Computed values

formula & symmetry & system & functional & remark & energy relative to the unstrained cell [meV/atom] & mean in-plane stress, positive in tension [GPa] \\
\hline
BaSrZr$_2$O$_6$ & Amm2, orthorhombic & (001) biaxial strain, ε = +0.5% & rigid-ion Morse (force field) & doubtful & 0.759 & 1.655 \\
Ge$_2$SbAlTe$_5$ & P3m1, trigonal & (0001) biaxial strain, ε = +2% & DFT-LDA & - & 5.941 & 1.683 \\